Computed values

| crystal | symmetry | case | theory | result |
|---|---|---|---|---|
| GeSn4C | Cm | - | DFT-HSE06 | lowest optical phonon at the zone centre (negative if imaginary) 39.14 cm⁻¹ |
| La4Y2O9 | P3m1 | - | DFT-PBEsol | lowest optical phonon at the zone centre (negative if imaginary) 53.43 cm⁻¹; mean electronic relative permittivity 4.786; mean lattice thermal conductivity at 300 K 2.809 W/(m K); lattice thermal conductivity across the c axis at 300 K 2.920 W/(m K); lattice thermal conductivity along the c axis at 300 K 2.588 W/(m K); mean lattice thermal conductivity at 300 K with a single isotope of each element 2.810 W/(m K) |
| Mg3CdO4 | Pmmm | under uniaxial strain of +0.75% in the [100] direction | DFT-r2SCAN | lowest optical phonon at the zone centre (negative if imaginary) 119.5 cm⁻¹; mean electronic relative permittivity 3.577; long-wavelength refractive index (mean over directions) 1.891 |
| InAl3P3Bi | P3m1 | at 1.5 GPa | PET-MAD-S 1.6 (machine-learned potential) | lowest optical phonon at the zone centre (negative if imaginary) 41.63 cm⁻¹ |
| Al4N3P | Cm | shear strain of +1.5% between the [010] and [100] directions | DFT-PBEsol | lowest optical phonon at the zone centre (negative if imaginary) 140.6 cm⁻¹ |
| In2Al2P3Sb | R3m | on the lattice of Ga2Al2P3Sb | DFT-PBEsol | lowest optical phonon at the zone centre (negative if imaginary) 23.89 cm⁻¹ |
| PS2 | C2 | - | MACE-MPA-0+D3(BJ) (machine-learned potential) | lowest optical phonon at the zone centre (negative if imaginary) 29.52 cm⁻¹ |
| Pb3SnS2Se2 | Cmmm | under 2 GPa pressure | DFT-PBEsol | lowest optical phonon at the zone centre (negative if imaginary) -41.95 cm⁻¹ |
| ZnCdO2 | P4/mmm | under uniaxial strain of +1.2% in the [001] direction | DFT-r2SCAN | lowest optical phonon at the zone centre (negative if imaginary) -127.5 cm⁻¹ |
| InGa3P3Sb | Pm | shear strain of +6.75% between the [010] and [100] directions | DFT-PBEsol | lowest optical phonon at the zone centre (negative if imaginary) 44.11 cm⁻¹ |
| CoPt2Ni | P4/mmm | - | DFT-PBEsol | lowest optical phonon at the zone centre (negative if imaginary) 107.7 cm⁻¹ |
| chalcopyrite AgAlSe2 | I-42d | +2% uniaxial strain along [001] | PET-OMat-S (machine-learned potential) | lowest optical phonon at the zone centre (negative if imaginary) 27.62 cm⁻¹ |
| NaSnBr3 | Cmc21 | (010) in-plane biaxial strain of +1% | rVV10 | lowest optical phonon at the zone centre (negative if imaginary) 27.44 cm⁻¹ |
| In2PSb | P3m1 | - | DFT-r2SCAN | lowest optical phonon at the zone centre (negative if imaginary) 25.26 cm⁻¹; mean lattice thermal conductivity at 300 K 9.118 W/(m K); lattice thermal conductivity across the c axis at 300 K 10.83 W/(m K); mean lattice thermal conductivity at 300 K with a single isotope of each element 9.148 W/(m K) |
| Zr2AgIn | Pmmm | - | HISS | lowest optical phonon at the zone centre (negative if imaginary) 96.93 cm⁻¹ |
| Hf2GaSb3 | P-4m2 | under 6 GPa pressure | HISS | lowest optical phonon at the zone centre (negative if imaginary) 87.34 cm⁻¹ |